Computed values

Calculations on coherently strained Ti on Rh(110) (2 monolayers) with r²SCAN+rVV10 (remark: the slab's magnetism may be an artefact) yield a work function of 3.77 eV, a shortest distance from the first layer to substrate Rh of 2.61 Å, a Bader charge per atom of the first layer of 0.81 e, a magnitude of the top layer's Hirshfeld spin moment per atom of 1.38 μB and a top layer's d-band centre relative to the Fermi level of 1.22 eV.